Computed values

crystal & space group & case & theory & result \\
\hline
Nb5TaN6 & Cm & tin incorporated on the niobium sublattice (site 1 of 5), 1 out of 15 & DFT-PBEsol & density of electronic states g(E) within roughly 0.4 eV on either side of the Fermi level 0.247 states/eV per atom \\
ordered Zr0.5Hf1.5AlN & P3m1 & gallium incorporated on the aluminum sublattice (next to 6 Al and 6 Hf), x_Ga = 25% & MS2 & density of electronic states g(E) within roughly 0.4 eV on either side of the Fermi level 0.327 states/eV per atom \\
ordered SnSSe0.5Te0.5 & P3m1 & neutral tin vacancy (next to 3 Se and 3 Te), -0.75% biaxial epitaxial strain on (0001) (ordered-phase indexing), 24-atom simulation cell & optB88-vdW & density of electronic states g(E) within roughly 0.4 eV on either side of the Fermi level 0.262 states/eV per atom \\
orthorhombic NiGe & Pnma & (010) surface, 7.0 Å film & PBE+rVV10L & density of electronic states g(E) within roughly 0.4 eV on either side of the Fermi level 0.557 states/eV per atom \\
AgPdMg2 & P4/mmm & lithium incorporated on the silver sublattice, 1 out of 8 & DFT-r2SCAN & density of electronic states g(E) within roughly 0.4 eV on either side of the Fermi level 0.332 states/eV per atom \\
Nb2CAl & R-3m & phosphorus incorporated on the carbon sublattice, 1 out of 7 & DFT-r2SCAN & density of electronic states g(E) within roughly 0.4 eV on either side of the Fermi level 0.584 states/eV per atom \\
TaVO4 & Cmmm & neutral vanadium on the tantalum site, 24 atoms/cell & DFT-PBE & density of electronic states g(E) within roughly 0.4 eV on either side of the Fermi level 0.468 states/eV per atom; DOS spin polarization near E_F 99.56 %; total magnetization of the cell 8 Bohr magnetons; largest atomic spin magnetic moment 1.661 Bohr magnetons \\
PdIrSi2 & Pmn21 & zinc incorporated on the palladium sublattice, x_Zn = 25% & DFT-PBEsol & density of electronic states g(E) within roughly 0.4 eV on either side of the Fermi level 0.280 states/eV per atom \\
TaNb2TiC4 & P2/m & - & DFT-r2SCAN & density of electronic states g(E) within roughly 0.4 eV on either side of the Fermi level 0.321 states/eV per atom \\
Ni3PdSi4 & Pm & zinc incorporated on the nickel sublattice (site 3 of 3), x_Zn = 8.33% & DFT-PBEsol & density of electronic states g(E) within roughly 0.4 eV on either side of the Fermi level 0.308 states/eV per atom \\
MgAl7 & P-6m2 & - & DFT-PBE & density of electronic states g(E) within roughly 0.4 eV on either side of the Fermi level 0.400 states/eV per atom; max. Γ phonon freq. (computed cell) 319.2 1/cm; ΔE_mix vs. P63/mmc Mg and P63/mmc Al 6.140 meV/atom \\
ordered Hf0.5Ti0.5Si2 & F222 & tantalum incorporated on the hafnium sublattice, 1 out of 6 & DFT-PBEsol & density of electronic states g(E) within roughly 0.4 eV on either side of the Fermi level 0.330 states/eV per atom \\
β-titanium tribromide & - & tin incorporated on the titanium sublattice, 1 out of 6 & SCAN & density of electronic states g(E) within roughly 0.4 eV on either side of the Fermi level 0.316 states/eV per atom; DOS spin polarization near E_F 31.52 %; total magnetization of the cell 0.285 Bohr magnetons; largest atomic spin magnetic moment 0.308 Bohr magnetons \\
TaHfSe4 & - & chlorine incorporated on the selenium sublattice (next to 1 Hf and 2 Ta) in a sheet, in-plane strain ε_xx = ε_yy = -3%, 12.5% Cl & LDA (VWN) & density of electronic states g(E) within roughly 0.4 eV on either side of the Fermi level 0.403 states/eV per atom \\
In2RuLi & Fm-3m & neutral lithium vacancy, 32 atoms/cell & DFT-PBEsol & density of electronic states g(E) within roughly 0.4 eV on either side of the Fermi level 0.469 states/eV per atom \\
ordered W0.5Mo0.5N & Cm & - & AM05 & density of electronic states g(E) within roughly 0.4 eV on either side of the Fermi level 0.455 states/eV per atom \\